Calculated properties

Within GGA-PBEsol, an Ir substitutional on Mg (IrMg) in MgCu2SiS4 [Pmn21] (1 in 4) is found to have a net spin moment of the cell of 1 μB and a largest spin moment on one atom of 0.413 μB.
A (11-20) slab of HgSnBi2 (about 9 Å thick ({110} on the underlying cubic axes), with Mg for the outermost Hg) was studied in HISS (remark: doubtful), where its density of states within about 0.2 eV of the Fermi level equals 0.451 states/eV per atom.
Mg2HfO4 [C2/m] was studied in GGA-PBEsol, where its volume equals 12.8 Å³/atom.
A neutral Sb-on-Ag antisite (SbAg) (6-fold site) in LaAg3Sb2 [P-3m1] (36-atom cell, from the pure elements) was studied in r²SCAN, where its formation energy equals 1.93 eV.
Within r²SCAN+D3(BJ)-ATM, NaSrVF6 [P312] is found to have a calculated widest gap near the Fermi level of 4.076 eV and a calculated gap between filled and empty levels of 1.147 eV.
The (100) facet of RbK2OsO4 [I-4m2] (15.8 Å film) was studied in GGA-PBEsol, where its net magnetic moment equals 0.12 μB/atom.
Within r²SCAN+rVV10, a neutral O vacancy (next to 3 Si and 1 Zn) in Zn2Si3O8 [C2/m] (39-atom cell, from the pure elements) is found to have a formation energy of 6.42 eV.
Within HSE, a neutral Sb vacancy (7-fold site) in CaCu6Sb4 [P3] (33-atom cell) is found to have a density of states within about 0.4 eV of the Fermi level of 0.258 states/eV per atom.